Computed values

Within HSE06 hybrid DFT, rhombohedral Ni3C ((0001) biaxial strain, ε_∥ = +2.4%, ε_⊥ = 0) (remark: without LO-TO splitting) is found to have a maximum zone-center phonon frequency (no LO-TO splitting) of 672 cm-1.
MgHfIrRh (F-43m) was studied in BEEF-vdW (remark: without LO-TO splitting), where its maximum zone-center phonon frequency (no LO-TO splitting) equals 292 cm-1.
stannite Cu2HgGeS4 (I-42m) was studied in PET-OMAD-S (machine-learned potential) (remark: without LO-TO splitting), where its maximum zone-center phonon frequency (no LO-TO splitting) equals 364 cm-1.
AgAuZnGeTe4 (I-4) was studied in DFT (PBEsol) (remark: without LO-TO splitting), where its maximum zone-center phonon frequency (no LO-TO splitting) equals 208 cm-1.
Within PET-OMAD-S (machine-learned potential), HgCu2SiS2Se2 (Fmm2) (remark: without LO-TO splitting) is found to have a maximum zone-center phonon frequency (no LO-TO splitting) of 458 cm-1.
NaYOsH6 (F-43m) was studied in r2SCAN meta-GGA (remark: without LO-TO splitting), where its maximum zone-center phonon frequency (no LO-TO splitting) equals 2004 cm-1.
Pd3Cu2Ge (Cmmm) (under uniaxial strain of -2% in the [010] direction) was studied in DFT (PBEsol) (remark: without LO-TO splitting), where its maximum zone-center phonon frequency (no LO-TO splitting) equals 229 cm-1.
Within DFT (PBEsol), B2 PdAl (ε_biax = +1.2% in the (001) plane) (remark: doubtful: the k-mesh, or the interpolation on it, may be too coarse; without LO-TO splitting) is found to have a maximum zone-center phonon frequency (no LO-TO splitting) of 236 cm-1.
Y2Sc6O (Fm-3m) was studied in SevenNet-0 (machine-learned potential) (remark: without LO-TO splitting), where its maximum zone-center phonon frequency (no LO-TO splitting) equals 281 cm-1.
Within PET-OMat-S (machine-learned potential), Ta4SiCN2 (Pmm2) (remark: without LO-TO splitting) is found to have a maximum zone-center phonon frequency (no LO-TO splitting) of 581 cm-1.
Within HSE06 hybrid DFT, Ta3W (Fm-3m) (at the lattice parameters of V3W) (remark: without LO-TO splitting) is found to have a maximum zone-center phonon frequency (no LO-TO splitting) of 265 cm-1.
Zn2Ga2O5 (R3m) (-1.5% biaxial strain in the (10-10) plane) was studied in MACE-MPA-0 (machine-learned potential) (remark: without LO-TO splitting), where its maximum zone-center phonon frequency (no LO-TO splitting) equals 628 cm-1.
BiSb3S6 (Cm) was studied in PET-OMAD-S+D3(BJ) (machine-learned potential) (remark: without LO-TO splitting), where its maximum zone-center phonon frequency (no LO-TO splitting) equals 292 cm-1.
CdMg3O4 (Cmmm) was studied in r2SCAN meta-GGA (remark: without LO-TO splitting), where its maximum zone-center phonon frequency (no LO-TO splitting) equals 594 cm-1.
Within DFT-LDA, Mg2Rh3In (Cmmm) (remark: without LO-TO splitting) is found to have a maximum zone-center phonon frequency (no LO-TO splitting) of 325 cm-1.
MgBiS2I (C2/m) was studied in PET-OMat-S (machine-learned potential) (remark: without LO-TO splitting), where its maximum zone-center phonon frequency (no LO-TO splitting) equals 297 cm-1.
BaAg2O2 (I41/amd) was studied in r2SCAN meta-GGA (remark: without LO-TO splitting), where its maximum zone-center phonon frequency (no LO-TO splitting) equals 518 cm-1.
Within DFT (PBEsol), TaTi2Mo5 (I4/mmm) (remark: without LO-TO splitting) is found to have a maximum zone-center phonon frequency (no LO-TO splitting) of 283 cm-1.
SiTe2 (Ibam) (at p = 6 GPa) was studied in HSE06+D3(BJ) (remark: without LO-TO splitting), where its maximum zone-center phonon frequency (no LO-TO splitting) equals 421 cm-1.
WMnFeAl (F-43m) (ε_biax = +1% in the (001) plane) was studied in HSE06 hybrid DFT (remark: without LO-TO splitting), where its maximum zone-center phonon frequency (no LO-TO splitting) equals 366 cm-1.
Ga4S4TeSe (Imm2) (at the lattice parameters of Al4S4TeSe) was studied in r2SCAN meta-GGA (remark: without LO-TO splitting), where its maximum zone-center phonon frequency (no LO-TO splitting) equals 394 cm-1.
Nb3Ru4Ag (I4/mmm) was studied in DFT (PBEsol) (remark: without LO-TO splitting), where its maximum zone-center phonon frequency (no LO-TO splitting) equals 254 cm-1.
Mg5ZnO6 (P4/mmm) (+2% biaxial strain in the (001) plane) was studied in DFT (PBEsol) (remark: without LO-TO splitting), where its maximum zone-center phonon frequency (no LO-TO splitting) equals 663 cm-1.
Within HISS, Pd3Cd (Pm-3m) (remark: without LO-TO splitting) is found to have a maximum zone-center phonon frequency (no LO-TO splitting) of 198 cm-1.